When AlNaS2 (space group #166) is calculated with GGA-PBEsol (remark: doubtful), the minimum optical phonon frequency ω_min at the Γ point (imaginary modes negative) is 158.0 cm-1.